Relaxed structures from a DFT study of the aqueous oxidation of the Ge-H bond of Ge(GeH3)2(OH)-H (a cluster model of germanium) by HO2⁻; 3 further explicit waters

They can include metastable forms and fragments. Learned potentials proposed many of the starting structures.

An intermediate (3 Ge, 15 H and 6 O atoms, charge -1, singlet), relaxed in B3LYP-D4 in a continuum of water:
24
pbc="F F F"
O -0.099 1.897 1.391
Ge -0.088 -0.04 0.889
Ge 1.585 0.196 -0.884
Ge 0.692 -0.79 3.077
H -1.606 0.063 0.622
O -0.474 -2.053 0.29
O 0.749 -2.805 0.055
O -1.612 -1.694 -2.08
O -1.786 1.056 -2.682
O -1.169 3.02 -0.759
H 0.798 2.215 1.574
H 2.985 -0.22 -0.372
H 1.701 1.675 -1.324
H 1.289 -0.645 -2.143
H 1.901 0.051 3.548
H 1.131 -2.275 3.079
H -0.414 -0.637 4.147
H -0.482 3.551 -1.189
H -1.154 -1.864 -1.203
H -1.001 -2.037 -2.749
H -1.54 1.646 -1.935
H -1.681 0.132 -2.364
H -0.728 2.645 0.062
H 1.003 -3.089 0.95
